[ωB97M-V/SMD//B3LYP-D4] the aqueous cleavage of the Ge-N bond of GeF3-NH2 (a cluster model of the oxidised surface of a nitride of Ge) by HF2⁻, 3 further explicit waters, etchant at 1 mol/L, associative path (remark: this method missed its lab check): electronic energy of the fourth transition state relative to the separated reactants (Ge-F forms and H transfer) = -109.0 kJ/mol, ΔEel for separated reactants → Int4 (adduct) = -176.9 kJ/mol, ΔE_elec(separated reactants → TS5, Ge–N bond breaking) = -92.9 kJ/mol, ΔEel(separated reactants → product complex) = -202.8 kJ/mol
[ωB97M-V/SMD//B3LYP-D4] aqueous-phase silicon–nitrogen bond hydrolysis assisted by H2SO4 in silicon nitride modeled as the SiF3-NHSiH3 cluster, reactants plus 3 explicit H2O, preformed etchant complex conc. 1 M, associative mechanism (remark: this method missed its lab check): electronic energy of the fourth transition state relative to the separated reactants (Si-O breaks and H transfer) = -62.9 kJ/mol
[ωB97M-V/SMD//B3LYP-D4] F⁻-assisted H2O2 oxidation of the Si–H bond in SiF3-H in water, stepwise oxidation by 1 molar preassociated etchant with 3 added explicit waters (remark: this method missed its lab check): electronic energy of the fourth transition state relative to the separated reactants (Si-F forms and H transfer) = -34.7 kJ/mol, ΔEel for separated reactants → Int4 (adduct) = -55.3 kJ/mol, electronic energy of the fifth transition state relative to the separated reactants (H-O forms, Si-H breaks and O-O breaks) = -16.1 kJ/mol, ΔEel(separated reactants → product complex) = -544.7 kJ/mol